## intermetallic YMg7 (space group Fm-3m)
r2SCAN results
N(EF): 0.50 per eV per atom

## intermetallic Ca2LaAg6 (space group P6/mmm)
r2SCAN results
N(EF): 0.51 per eV per atom

## Y3Mg3RhCuAu (space group P-6)
r2SCAN results
N(EF): 0.83 per eV per atom

## intermetallic La2MnPd9 (space group P4/mmm)
r2SCAN results
N(EF): 0.50 per eV per atom

## intermetallic Ca2Zn3In (space group Cm)
r2SCAN results
N(EF): 0.42 per eV per atom

## intermetallic Dy5Bi3 (space group Pnma)
r2SCAN+rVV10 results
N(EF): 0.68 per eV per atom

## SrCo2GaN (space group Cmcm)
r2SCAN results
N(EF): 0.58 per eV per atom

## CuPSe (space group Pnma)
r2SCAN results
N(EF): 0.18 per eV per atom